Simulation summary

Cs4CdNi3F12 [R-3m] by r²SCAN+U => average phonon frequency of the Cs atoms 72 cm⁻¹, average phonon frequency of the Cd atoms 138 cm⁻¹, average phonon frequency of the Ni atoms 231 cm⁻¹, average phonon frequency of the F atoms 256 cm⁻¹